Simulation summary

r²SCAN run on YBi3O6 [Ia-3] finished: elastic shear modulus = 15 GPa, Young's modulus = 45 GPa
GW (G0W0 from r2SCAN) run on AlBS3 [Cc] finished: calculated band gap = 3.6 eV
r²SCAN run on monoclinic Mn₁₆Ge₃SbTe₈ [Cm, no. 8] finished: volumetric mass density = 5.24 g/cm³, formation energy with respect to competing phases = 90 meV/atom, cohesion energy = 3.34 eV/atom, density of states at the Fermi energy = 0.42 per eV per atom
HSE06 run on orthorhombic zinc aluminum tantalum nitride (Zn₂AlTaN₄) [Pna2₁, no. 33] finished: E_form = -0.8 eV/atom